Simulation summary

r2SCAN+rVV10 gives C12H16CdN2S8 (C2/m) (+1.6% biaxial strain in the (010) plane, other dimensions held) a strain energy per atom of 0.766 meV atom⁻¹ and a mean in-plane stress (negative in compression) of 0.543 GPa.
HSE06+D3(BJ) predicts that Bi2CuLiO2S2 (P-4m2, no. 115) has a m_e* of 0.30 m_e.
HSE03 gives TaMnCoAl (F-43m) (+1.6% biaxial strain in the (110) plane) a theoretical E_gap of 1.1 eV.
HSE06 gives Cr3Hf2Ta3C8 (P2/m) (+1.5% uniaxial strain along [001]) a net spin moment of 0.5 μB per atom.